| formula | symmetry | theory | remark | result | experimental value |
|---|---|---|---|---|---|
| Pm(0001) [P6_3/mmc]/TiTc(110) [Pm-3m], lattice match 3 | - | r2SCAN+rVV10 | - | work of separation 3.30 J/m²; shortest distance across 2.80 Å; contact potential -1.20 eV | - |
| Ir(001) on Nb2O5(111) (B-type pentoxide structure) | - | r2SCAN+rVV10 with HSE06 band edges | - | electron barrier 0.935 eV | - |
| Cmc21 Ca3Ti2O7(110) on Pnna BiNbO4(010) | - | r2SCAN+rVV10 with HSE06 band edges | - | valence offset (film less substrate) -0.607 eV; conduction offset (film less substrate) -0.715 eV | - |
| Ba2 Cu1 O2 Se1 | P4/mmm, No. 123 | r²SCAN | - | net magnetic moment 0.0 μB per atom | - |
| Mg(0001) [P6_3/mmc]/SiO2(001) [P4_12_12] | - | r2SCAN+rVV10 with HSE06 band edges | this method failed a lab check: a barrier's change between two metals on one substrate | electron barrier 2.31 eV; hole barrier 5.24 eV | Mg on SiO2 (amorphous): Schottky barrier for electrons = 2.45 eV (film, capacitance-voltage) |
| Pt(111) in contact with SrO-ended cubic perovskite-structured SrTiO3(001) | - | r2SCAN+rVV10 | - | spacing 2.42 Å | - |
| CoAl(110) [Pm-3m]/Fe(110) [Im-3m] | - | r2SCAN+rVV10 | - | work of separation 5.64 J/m²; shortest distance across 2.44 Å; contact potential -0.0311 eV | - |
| Pnma Cs2S(001) on Fd-3m Si(100), fit 2 | - | r2SCAN+rVV10 with HSE06 band edges | - | valence offset (film less substrate) -1.32 eV; conduction offset (film less substrate) 0.785 eV | - |
| Pd(001) on Bi2O3(−101) (bismite structure) | - | r2SCAN+rVV10 | this method failed a lab check: a work of adhesion's change between two substrates | work of separation 1.21 J/m²; work of adhesion (at most twice the metal's surface energy) 1.21 J/m²; contact angle 115 degrees | - |
| bilayer with InOBr on top of Bi2Te2Se | - | r2SCAN+rVV10 with HSE06 band edges | - | electron barrier from the lower sheet into the upper 0.684 eV | - |
| ScSi on CdZnTe2(001) | - | r2SCAN with HSE06 band edges | this method failed a lab check: a barrier's change between two contacts on one III–V crystal; this method failed a lab check: a barrier's change between two nitrides or other such compounds on Si or Ge | electron barrier 0.590 eV; hole barrier 0.887 eV | - |
| bilayer with GaS on top of MoSi2N4 | - | r2SCAN+rVV10 with HSE06 band edges | - | electron barrier from the lower sheet into the upper 0.0629 eV | - |
| NdGa2(0001) [P6/mmm]/CoSi2(111) [Fm-3m] | - | r2SCAN+rVV10 | - | work of separation 2.73 J/m²; shortest distance across 2.80 Å; contact potential -1.90 eV | - |
| MnPt(110) [P4/mmm]/BaB2Se6(001) [Cmce] | - | r2SCAN+rVV10 | this method failed a lab check: work of separation | work of separation 1.24 J/m² | - |
| La1 N3 Ta1 | P2_1/c, No. 14 | r²SCAN | - | net magnetic moment 0.0 μB per atom | - |
| I4/mmm Bi2O2Te(103) on Ia-3 Mg3P2(110) | - | r2SCAN+rVV10 | - | work of separation 1.32 J/m²; shortest distance across 1.94 Å; interface dipole 0.130 eV | - |